| formula | space group | system | theory | remark | result |
|---|---|---|---|---|---|
| AgCoCl3 | Cmc21, No. 36 | 2D sheet, 2-layer stack | HSE06+D3 | not the ground state | net spin moment 0.60 μB/atom |
| Ge3Si7 | I-4m2 | neutral Si vacancy (site 4 of 4), 50-atom cell | r2SCAN | - | average displacement of first-nearest-neighbor atoms away from the defect site -0.542 angstrom; largest displacement of a host atom 2.036 angstrom |
| Nb3S2 | I4/mmm, No. 139 | - | MS-B86bl | - | density of states within about 0.4 eV of the Fermi energy 0.527 states/eV per atom |
| Co2NiCu2 | R-3m, No. 166 | - | PET-OMat-S (machine-learned potential) | - | volume 11.2 Å3/atom |
| Y2Pd2Al | P4/mbm, No. 127 | neutral V_Pd, supercell of 30 atoms | PBEsol | - | density of states within about 0.4 eV of the Fermi energy 0.670 states/eV per atom |
| ordered Ta0.5Nb0.5Co2 | P-6m2, No. 187 | - | r2SCAN | - | density of states within about 0.4 eV of the Fermi energy 1.178 states/eV per atom; spin polarization around the Fermi energy -17.29 %; max. atomic spin moment m_s 1.773 μ_B |
| Sr5Sn2 | C2/c | (001) surface, 8.4 Å film | r2SCAN | - | ionization potential (IP) 2.89 eV |
| Ac4Cd4As3PO4 | I4mm, No. 107 | - | PBEsol | - | ΔE_f -1.84 eV per atom |
| Au2AgIn | I-4m2 | (100) surface, 6.1 Å film | PBEsol | - | work function Φ 4.55 eV |
| (010) CuZnGaSe3 surface | Cm, No. 8 | 7.9-Å-thick slab | r2SCAN | - | surface energy σ 0.39 J/m2 |
| K3B6O10Cl (KBOC) | R3m, No. 160 | neutral V_B (4-fold site), supercell of 60 atoms | HSE06 | - | computed largest energy gap near the Fermi level 4.311 eV; computed HOMO-LUMO energy gap ΔE_HL 1.535 eV; total magnetic moment per cell 3 μ_B; max. atomic spin moment m_s 0.578 μ_B |
| (010) MgHg2Se3 surface | Imm2, No. 44 | 12.9-Å-thick slab | r²SCAN+D3(BJ) | - | ionization potential (IP) 6.02 eV |
| (100) BaRu2Ge2 surface | Fddd, No. 70 | 7.9-Å-thick slab | r²SCAN+SOC | - | density of states within about 0.2 eV of the Fermi energy 0.659 states/eV per atom |
| Pb2Sn2SeS3 | Cmmm, No. 65 | - | r2SCAN | - | lattice parameter a 8.401 angstrom; b lattice parameter 11.91 angstrom; unit-cell edge length c 4.204 angstrom; density ρ 6.529 g/cm3; average distance from each atom to its closest neighbor 2.954 angstrom; average distance d_avg from S to the 6 nearest atoms 2.961 angstrom |
| CoNiCu2 | P-6m2, No. 187 | Zn_Co, 25% Zn substitution | r2SCAN | - | density of states within about 0.4 eV of the Fermi energy 0.727 states/eV per atom; spin polarization around the Fermi energy -47.35 %; total magnetic moment per cell 6.807 μ_B; max. atomic spin moment m_s 1.925 μ_B |
| L12 AuCu3 | Pm-3m | (311) surface, 4.5 Å film | r²SCAN+SOC | - | work function Φ 4.75 eV |
| WTiC2 | P31m, No. 157 | - | TM | - | density of states within about 0.4 eV of the Fermi energy 0.451 states/eV per atom |
| (100) anti-K2NiF4-type K4OBr2 surface | - | 10.2-Å-thick slab | PBEsol | - | ionization potential (IP) 2.74 eV |
| WMo3Se5Te3 | Pm | neutral Mo vacancy (site 2 of 3), 24-atom cell, from the pure elements | r²SCAN+rVV10 | - | ΔE_f 3.98 eV |
| Ga4AlP2Sb3 | Cm | - | HSE06 | doubtful: the cell isn't fully relaxed | computed HOMO-LUMO energy gap ΔE_HL 0.200 eV |
| Cr2AlC (chromium aluminum carbide) | R-3m, No. 166 | Ga_Al, 1 in every 7 substituted | HISS | doubtful: the result may owe much to the strain of another method's geometry | density of states within about 0.4 eV of the Fermi energy 0.202 states/eV per atom; spin polarization around the Fermi energy -23.92 %; total magnetic moment per cell 30.96 μ_B; max. atomic spin moment m_s 2.431 μ_B |
| SrLaRu2Ge2 | P4mm, No. 99 | Zn_Ge (site 1 of 2), 1 in every 8 substituted | r2SCAN | - | lattice parameter a 4.385 angstrom; unit-cell edge length c 7.162 angstrom; mean distance between the dopant and its 4 nearest neighbours 2.590 angstrom; volume change per atom 0.978 % |
| YbZn2As2 | P-3m1, No. 164 | neutral V_As, 30-atom supercell, elemental reference states | HSE06 | doubtful: it includes the strain energy of another functional's geometry | ΔE_f 3.85 eV |
| Rb2CdF4 | I4/mmm, No. 139 | - | LDA (VWN) | - | CBM effective mass 0.50 m₀ |
| VCu2 | - | (101)-oriented film, ≈10-Å-thick layer, film plane {331} in the underlying cubic frame, outermost Cu exchanged for Ni | PBEsol | - | density of states within about 0.2 eV of the Fermi energy 1.135 states/eV per atom |
| Ti2Ni | - | (101) film, about 14 Å thick ({310} on the underlying cubic axes), with Nb for the outermost Ti | HSE06 | - | computed E_gap 0.00 eV |
| (10-11) hexagonal zirconium monoxide surface | P-62m, No. 189 | 7.8-Å-thick slab | r2SCAN | - | average distance from each atom to its closest neighbor 2.121 angstrom; film thickness t from the outermost nuclear positions 6.977 angstrom; shortest interatomic distance 2.030 angstrom |
| (101) Ba2Zn surface | I4/mcm, No. 140 | 13.7-Å-thick slab | HSE06 | - | density of states within about 0.2 eV of the Fermi energy 1.015 states/eV per atom |
| Nb6CP2 | C2/m, No. 12 | - | r²SCAN-L | - | density of states within about 0.4 eV of the Fermi energy 0.466 states/eV per atom |
| Ti2NbC | C2/m | - | OFR2 | - | density of states within about 0.2 eV of the Fermi energy 0.873 states/eV per atom; average band velocity magnitude at E_F 2.926 10⁵ m/s |
| Sc4Pt2CuZn | - | (11-20)-oriented film, approx. thickness: 9 Å, orientation: {110} (parent cubic basis) | WC | - | density of states within about 0.2 eV of the Fermi energy 0.869 states/eV per atom |
| La5CuBi3 | P63/mcm | - | r2SCAN | - | lattice parameter a 9.833 angstrom; unit-cell edge length c 6.758 angstrom |